Crystal, System, Method, Remark, "ΔG_ads (harmonic approximation, 200 °C, 10 Pa) [eV]", "ΔG_ads (harmonic approximation, 300 °C, 10 Pa) [eV]", "ΔG_ads (harmonic approximation, 400 °C, 10 Pa) [eV]"
CH3OH adsorbed on Al/Cu-terminated η2-CuAl(001) (axes b < c < a), -, RPBE//rev-vdW-DF2, the same calculation in rev-vdW-DF2 missed its lab check on binding energies, 0.73, 0.97, 1.20
atomic Cl on Rh(100), -, r2SCAN+rVV10//rev-vdW-DF2, the same calculation in rev-vdW-DF2 missed its lab check on binding energies, -3.08, -2.87, -2.67
Ti(CH3)Cl3 on the Si/Ti-terminated (0001) surface of Ti5Si3, -, r2SCAN+rVV10//rev-vdW-DF2, "the same calculation in rev-vdW-DF2 missed its lab check on binding energies; run without spin, with rev-vdW-DF2's change with spin added; the program warned about an electronic state; some starts fell apart, so it may be short-lived", -1.55, -1.26, -0.98
Hacac adsorbed on Al-terminated Ni2Al3(10-11), Hacac: acetylacetone (enol), r2SCAN+rVV10//rev-vdW-DF2, the same calculation in rev-vdW-DF2 missed its lab check on binding energies, -1.56, -1.25, -0.94
SiH3OC(CH3)(CHC(CH3)(O)) adsorbed on Ni/Si-terminated NiSi(010) (axes b < a < c), -, rev-vdW-DF2, "this method missed its lab check on binding energies; a lower, chelated state may have been missed", -1.47, -1.11, -0.76
I2 on Al-terminated D0₂₃-ZrAl3(110), -, optB88-vdW//rev-vdW-DF2, "the same calculation in rev-vdW-DF2 missed its lab check on binding energies; some starts fell apart, so it may be short-lived", -0.43, -0.20, 0.03
Al(CH2CHCH2)Cl2 adsorbed on Al-terminated NiAl(100), -, optB88-vdW//rev-vdW-DF2, the same calculation in rev-vdW-DF2 missed its lab check on binding energies, -1.82, -1.50, -1.19
cyclo[C(CH3)(SiI3)CHCHCHCH] species on Si-terminated ZrSi2(021) (indexed in the c < a < b cell), -, rev-vdW-DF2, this method missed its lab check on binding energies, 0.30, 0.62, 0.94
Si-terminated HfSi(210) slab with Si2H6 adsorbed (bulk axes b < c < a), -, r2SCAN+rVV10//rev-vdW-DF2, the same calculation in rev-vdW-DF2 missed its lab check on binding energies; an adsorbate has partly split, -0.83, -0.55, -0.28
"cyclo[C(CCH2)CHCHCHCH](ads) on CoSi2(110), Co/Si-terminated", -, r2SCAN+rVV10//rev-vdW-DF2, the same calculation in rev-vdW-DF2 missed its lab check on binding energies, -1.85, -1.52, -1.20